## BaSrF4 (space group P4/nmm, No. 129)
PET-MAD-S 1.6 (machine-learned potential) results
B_0: 66 GPa

## NbMo (space group Pm-3m)
SevenNet-l3i5 (machine-learned potential) results
B_0: 220 GPa

## Cd4N (space group Pm-3m, No. 221)
PET-OMat-S (machine-learned potential) results
B_0: 58 GPa

## rock-salt TaC (space group Fm-3m, No. 225)
PBEsol results
B_0: 347 GPa
experiment: bulk modulus = 283 GPa (rock salt, single crystal, from measured single-crystal elastic constants)